Computed values

At the r²SCAN+rVV10 level, C18H38N4O8 (P-1) shows an energy of formation of -0.44 eV/atom.
At the DFT-r2SCAN level, Cu2 Mn1 S4 Ti1 (I-42m) shows an energy of formation of -0.95 eV/atom.
According to DFT-r2SCAN, Ba3 O9 Sb2 Sc1 (P-3m1) has an energy of formation of -2.67 eV/atom.
At the DFT-r2SCAN level, O8 Ta1 Te2 Y1 (Cmce) shows an energy of formation of -2.33 eV/atom.